DFT results

At the HSE06 on r2SCAN geometries level, an O atom (bonded to 1 In and 2 Ga; 2.97 Å from the defect) at an O vacancy holding one H (charge +1; as H on metal; the missing O was bonded to 1 In and 2 Ga; nearest metals Ga at 1.7 Å, In at 2.2 Å, Ga at 2.5 Å, Zn at 3.0 Å and Ga at 3.5 Å) in InGaZnO4 in a low-density amorphous state at 5.53 g/cm³ (remark: such values missed their lab check; a learned potential made the glass) shows a ¹⁷O quadrupolar coupling constant C_Q of 3.93 MHz.